Computed values

tetragonal Cs2AuBiBr6 (P4/mmm), at 1 gigapascals by SevenNet-l3i5 (machine-learned potential) → atomic volume 36 Å³/atom
orthorhombic SbBN2 (Cmm2) by LDA → density of states N(E) averaged over approximately E_F ± 0.4 eV 0.355 states/eV per atom
T2-V5B2Si, +2.4% uniaxial strain parallel to [100] by r2SCAN → calculated band gap E_g 0.0 eV
orthorhombic SnGe2CO8 (Cmm2) by PET-MAD-S 1.6 (machine-learned potential) (remark: doubtful: it relaxed to a cell whose proportions differ from the given one's by over 8%) → atomic volume 10 Å³/atom